DFT results

Q: What does transition-state theory on r2SCAN+rVV10 give for the reaction CH3S* + H2O → MeSH + OH* at a full inhibitor layer of methanethiol (bound by MeSH → CH3S* + ½ H2; 6.3 per nm²) on clean Ru(0001) (1.57 nm² slab cell, gas phase at 10 Pa) (remark: this method missed its lab check on layers' densities and losses; a higher saddle may lie on the way)?
A: The Arrhenius activation energy of the surface reaction starting from the adsorbed state at 250 °C is 1.05 eV, the lg(A/s⁻¹) for the forward reaction of the adsorbed reactant, T = 250 °C is 11.8, the log10 of the forward rate constant from the adsorbed state (s⁻¹) at 250 °C is 1.6, the log10(k_−1/s⁻¹) for the reverse step at 250 °C is 12.4 and the log10 of the reaction probability per surface collision at 250 °C is -14.2.

Task: estimate the transition-state theory on rev-vdW-DF2//r2SCAN+rVV10 result for the reaction O-H* + ZrCp(NMe2)3 → O-Zr(C5H5)(NMe2)2* + HNMe2 (ZrCp(NMe2)3 = (cyclopentadienyl)tris(dimethylamido)zirconium) at a full inhibitor layer of (dimethylamino)trimethylsilane (bound by SiMe3(NMe2) + H* → SiC3H9* + C2H7N; 2.5 per nm²) on amorphous HfO2 with 6.7×10¹⁴ OH/cm² (1.19 nm² slab cell, gas phase at 10 Pa) (remark: not checked against measurements; a surface atom is drawn up, over an unknown barrier; an unconfirmed saddle; one patch of a glass that a learned potential made; with estimated vibrations).
Answer: Arrhenius activation energy of the surface reaction starting from the adsorbed state at 250 °C 2.11 eV, log10 of the forward rate constant from the adsorbed state (s⁻¹) at 250 °C -10.6, log10(k_−1/s⁻¹) for the reverse step at 250 °C 5.1 and log10 of the reaction probability per surface collision at 250 °C -24.2

Task: estimate the transition-state theory on ωB97M-V//r2SCAN+rVV10 result for the reaction O-H* + Co(iPr-amd)2 → O-Co(iPr-amd)* + HiPr-amd (Co(iPr-amd)2 = bis(N,N'-diisopropylacetamidinato)cobalt) on methylated amorphous SiO2 as a model for SiOCH, with 2.8 Si–CH3 nm⁻² and 1.4 OH nm⁻² (1.45 nm² slab cell, gas phase at 10 Pa) (remark: r2SCAN+rVV10 missed its lab check on sticking probabilities; one patch of a glass that a learned potential made; the slab may have a lower form).
Answer: Arrhenius activation energy of the surface reaction starting from the adsorbed state at 250 °C 0.12 eV, log10 of the forward rate constant from the adsorbed state (s⁻¹) at 250 °C 10.6, log10(k_−1/s⁻¹) for the reverse step at 250 °C 6.1 and log10 of the reaction probability per surface collision at 250 °C -0.1

Task: estimate the transition-state theory on optB88-vdW//r2SCAN+rVV10 result for the reaction Ru(EtCp)(NC4H4) → C11H12NRu* + H* (by C-H scission, on the surface's metal atoms; Ru(EtCp)(NC4H4) = (ethylcyclopentadienyl)(pyrrolyl)ruthenium) at a full inhibitor layer of bis(dimethylamino)dimethylsilane (bound by SiMe2(NMe2)2 → SiC4H12N* + C2H6N*; 1.1 per nm²), less one molecule per cell, on clean TiN(100) surface (1.78 nm² slab cell, gas phase at 10 Pa) (remark: not checked against measurements; with estimated vibrations).
Answer: Arrhenius activation energy of the surface reaction starting from the adsorbed state at 250 °C 1.84 eV, log10 of the forward rate constant from the adsorbed state (s⁻¹) at 250 °C -4.7 and log10 of the reaction probability per surface collision at 250 °C 0.0

Q: What does transition-state theory on optB88-vdW//r2SCAN+rVV10 give for the reaction [C6H5O3P]H* + MoCl5 → [C6H5O3P]MoCl4* + HCl at a full inhibitor layer of phenylphosphonic acid (bound by PhPO3H2 → PC6H6O3* + ½ H2; 2.0 per nm²) on clean W(110) (1.48 nm² slab cell, gas phase at 10 Pa) (remark: not checked against measurements; the adsorbed precursor is ionized, so this holds only at about one per cell; with estimated vibrations)?
A: The Arrhenius activation energy of the surface reaction starting from the adsorbed state at 400 °C is 0.59 eV and the log10 of the forward rate constant from the adsorbed state (s⁻¹) at 400 °C is 7.0.

Task: estimate the transition-state theory on rev-vdW-DF2//r2SCAN+rVV10 result for the reaction [C3H3N2]* + Ru(tmm)(CO)3 → [C3H3N2]Ru(tmm)(CO)2* + CO (Ru(tmm)(CO)3 = tricarbonyl(trimethylenemethane)ruthenium) at a full inhibitor layer of imidazole (bound by imidazole → C3H3N2* + ½ H2; 6.1 per nm²), less one molecule per cell, on clean Cu(111) (1.48 nm² slab cell, gas phase at 10 Pa) (remark: not checked against measurements; a higher saddle may lie on the way; a spectator ligand has slipped on or left its metal; an unconfirmed saddle; with estimated vibrations).
Answer: Arrhenius activation energy of the surface reaction starting from the adsorbed state at 250 °C 2.33 eV, log10 of the forward rate constant from the adsorbed state (s⁻¹) at 250 °C -9.9, log10(k_−1/s⁻¹) for the reverse step at 250 °C 2.3 and log10 of the reaction probability per surface collision at 250 °C -24.0

Task: estimate the transition-state theory on optB88-vdW//r2SCAN+rVV10 result for the reaction Ru(EtCp)* + H2 → RuH(EtCp)* + H* (with that H on an atom that held the fragment) on O-Ru(EtCp)*-modified a-Al2O3 (7.2 OH per square nanometre), the chemisorbed product of O-H* + Ru(EtCp)(NC4H4) → O-Ru(EtCp)* + pyrrole (1.11 nm² slab cell, gas phase at 10 Pa) (remark: not checked against measurements; one patch of a glass that a learned potential made; the precursor's own reaction is doubtful; the reference surface relaxed to a lower form; the slab has a lower form).
Answer: Arrhenius activation energy of the surface reaction starting from the adsorbed state at 250 °C 0.96 eV, log10 of the forward rate constant from the adsorbed state (s⁻¹) at 250 °C 3.9 and log₁₀ of the forward reaction rate per surface site (s⁻¹) at 250 °C, back reaction ignored -6.1

Task: estimate the transition-state theory on HSE06-D3(BJ)//r2SCAN+rVV10 result for the reaction Ru(PhEt)* + H2 → Ru(H2)* + PhEt on amorphous MoO3 with 4.1 OH per nm² (a model of molybdenum's native oxide), carrying the product of Ru(PhEt)(Et-chd) → Ru(PhEt)* + Et-chd (1.46 nm² slab cell, gas phase at 10 Pa) (remark: not checked against measurements; a lower path may exist; a structure isn't fully relaxed; from a constrained structure, not a true saddle; includes a rearrangement of the surface; its electronic state is in doubt; one patch of a glass that a learned potential made; the precursor's own reaction is doubtful; with estimated vibrations).
Answer: Arrhenius activation energy of the surface reaction starting from the adsorbed state at 250 °C 1.24 eV and log10 of the forward rate constant from the adsorbed state (s⁻¹) at 250 °C 2.6